First-principles data

| Formula | Symmetry | Case | Functional | Result |
|---|---|---|---|---|
| ordered Sn₀.₂₅Ge₀.₇₅ | R3̄m, #166 | +2% uniaxial strain along [11-20] | DFT (PBEsol) | density of states within about 0.2 eV of the Fermi level 0.066 states/eV per atom; energy relative to the unstrained cell 2.751 meV/atom; uniaxial stress, positive in tension 1.724 GPa |
| B₄N₂PAs | R3m, #160 | -1% uniaxial strain along [0001] | TM | density of states within about 0.2 eV of the Fermi level 0.027 states/eV per atom |
| LiCu2Si | Fm-3m | at 15 GPa | DFT (PBEsol) | density of states within about 0.2 eV of the Fermi level 0.203 states/eV per atom; mean Fermi velocity 11.19 10⁵ m/s; shear modulus (Hill average) 83.27 GPa; Young's modulus (Hill average) 217.1 GPa; elastic constant C11 232.4 GPa; elastic constant C12 160.2 GPa |
| SrFeCoP2 | I-4m2 | - | optB88-vdW+U | density of states within about 0.2 eV of the Fermi level 0.446 states/eV per atom |
| PdAgNiSn₂ | P3m1, #156 | - | DFT (PBEsol) | density of states within about 0.2 eV of the Fermi level 0.343 states/eV per atom; shear modulus (Hill average) 35.30 GPa; Young's modulus (Hill average) 96.37 GPa; elastic constant C11 165.4 GPa; elastic constant C12 109.9 GPa; elastic constant C13 82.66 GPa |
| Ta₃Ti₂ | I4/mmm, #139 | - | r2SCAN meta-GGA | density of states within about 0.2 eV of the Fermi level 1.864 states/eV per atom; Drude plasma energy (mean over directions) 6.093 eV; Drude plasma energy (in the basal plane) 6.504 eV; Drude plasma energy (along c) 5.172 eV; resistivity times mean free path, ρλ (mean over directions) 5.206 10⁻¹⁶ Ω m²; resistivity times mean free path, ρλ (in the basal plane) 4.538 10⁻¹⁶ Ω m² |
| HfSn2 | I4/mmm | on the lattice of NbSn2 | HSE06 hybrid DFT | density of states within about 0.2 eV of the Fermi level 0.682 states/eV per atom; mean Fermi velocity 6.345 10⁵ m/s |
| Sc₂ZnSi₂ | P4/mbm, #127 | - | HSE06 hybrid DFT | density of states within about 0.2 eV of the Fermi level 0.205 states/eV per atom |
| Co₂In₂Ge | P3̄m1, #164 | - | HSE06 hybrid DFT | density of states within about 0.2 eV of the Fermi level 0.454 states/eV per atom; shear modulus (Hill average) 59.34 GPa; Young's modulus (Hill average) 154.8 GPa; elastic constant C11 212.4 GPa; elastic constant C12 119.1 GPa; elastic constant C13 94.43 GPa |
| LaCu₂Al | R3̄m, #166 | - | DFT-LDA | density of states within about 0.2 eV of the Fermi level 0.755 states/eV per atom; mean Fermi velocity 3.734 10⁵ m/s |
| InGaPSb | P21/m | - | HSE06 hybrid DFT | density of states within about 0.2 eV of the Fermi level 0.258 states/eV per atom |
| Sc₂Zr₂Cu | I4/mmm, #139 | - | DFT (PBEsol) | density of states within about 0.2 eV of the Fermi level 1.297 states/eV per atom; shear modulus (Hill average) 36.37 GPa; Young's modulus (Hill average) 95.57 GPa; elastic constant C11 147.2 GPa; elastic constant C12 43.34 GPa; elastic constant C13 69.72 GPa |
| HfRhCuSi₂ | I4̄m2, #119 | - | r2SCAN meta-GGA | density of states within about 0.2 eV of the Fermi level 0.420 states/eV per atom |
| Ba₂IrO₄ | I4/mmm, #139 | +1% biaxial strain in the (110) plane, other dimensions held | DFT (PBEsol) | density of states within about 0.2 eV of the Fermi level 0.528 states/eV per atom; energy relative to the unstrained cell 2.656 meV/atom; mean in-plane stress, positive in tension 2.681 GPa |
| V₄CrFe | P4/mmm, #123 | -1% biaxial strain in the (001) plane | WC | density of states within about 0.2 eV of the Fermi level 0.672 states/eV per atom |
| NbVN₂ | Imm2, #44 | - | HSE06 hybrid DFT | density of states within about 0.2 eV of the Fermi level 0.045 states/eV per atom |
| Ti₃STe₅ | P3m1, #156 | on the lattice of Zr3STe5 | DFT-LDA | density of states within about 0.2 eV of the Fermi level 0.588 states/eV per atom |
| ordered Sn₀.₄Si₀.₁Ge₀.₅ | Cm, #8 | - | DFT-LDA | density of states within about 0.2 eV of the Fermi level 0.020 states/eV per atom |
| SrAg₂GaS₄ | I4̄2m, #121 | - | vdW-DF3-opt2 | density of states within about 0.2 eV of the Fermi level 0.340 states/eV per atom |
| ordered Mg₀.₂Zn₀.₈Se | R3̄m, #166 | - | DFT-LDA | density of states within about 0.2 eV of the Fermi level 0.246 states/eV per atom |
| LaCoBN | P4/nmm | - | HSE06 hybrid DFT | density of states within about 0.2 eV of the Fermi level 0.131 states/eV per atom |
| V₂Al₃ | C2/m, #12 | - | TASK | density of states within about 0.2 eV of the Fermi level 0.309 states/eV per atom |
| Ti2Se | P63/mmc | on the lattice of Ti2Te | r2SCAN meta-GGA | density of states within about 0.2 eV of the Fermi level 0.854 states/eV per atom |
| MoPd₄ | I4/m, #87 | - | LDA (VWN) | density of states within about 0.2 eV of the Fermi level 0.834 states/eV per atom |
| MgRuPtAl | F4̄3m, #216 | - | OFR2 | density of states within about 0.2 eV of the Fermi level 0.314 states/eV per atom; mean Fermi velocity 7.833 10⁵ m/s |
| Sr₂CaAg | P4mm, #99 | - | DFT (PBEsol) | density of states within about 0.2 eV of the Fermi level 0.960 states/eV per atom; Drude plasma energy (mean over directions) 3.317 eV; Drude plasma energy (in the basal plane) 3.163 eV; Drude plasma energy (along c) 3.606 eV; resistivity times mean free path, ρλ (mean over directions) 22.15 10⁻¹⁶ Ω m²; resistivity times mean free path, ρλ (in the basal plane) 23.46 10⁻¹⁶ Ω m² |
| SrCo2B2N | I4/mmm | at 5 GPa | r2SCAN meta-GGA | density of states within about 0.2 eV of the Fermi level 0.708 states/eV per atom |
| HfCuNi | I4mm, #107 | - | optPBE-vdW | density of states within about 0.2 eV of the Fermi level 0.403 states/eV per atom; mean Fermi velocity 4.851 10⁵ m/s |
| Ti₃Se | R3̄c, #167 | - | WC | density of states within about 0.2 eV of the Fermi level 1.313 states/eV per atom |
| YRhCuSi₂ | I4̄m2, #119 | - | r2SCAN meta-GGA | density of states within about 0.2 eV of the Fermi level 0.545 states/eV per atom; Drude plasma energy (mean over directions) 4.973 eV; Drude plasma energy (in the basal plane) 4.285 eV; Drude plasma energy (along c) 6.121 eV; resistivity times mean free path, ρλ (mean over directions) 11.13 10⁻¹⁶ Ω m²; resistivity times mean free path, ρλ (in the basal plane) 14.37 10⁻¹⁶ Ω m² |
| HfZr₂Ru₃ | P4/mmm, #123 | -1.5% uniaxial strain along [001] | HSE06 hybrid DFT | density of states within about 0.2 eV of the Fermi level 0.181 states/eV per atom; energy relative to the unstrained cell 4.471 meV/atom; uniaxial stress, positive in tension -5.691 GPa |
| Mo₂AlSb₃ | P4̄m2, #115 | on the lattice of Nb2AlSb3 | r2SCAN meta-GGA | density of states within about 0.2 eV of the Fermi level 0.792 states/eV per atom; Drude plasma energy (mean over directions) 2.740 eV; Drude plasma energy (in the basal plane) 2.950 eV; Drude plasma energy (along c) 2.262 eV; resistivity times mean free path, ρλ (mean over directions) 20.05 10⁻¹⁶ Ω m²; resistivity times mean free path, ρλ (in the basal plane) 16.55 10⁻¹⁶ Ω m² |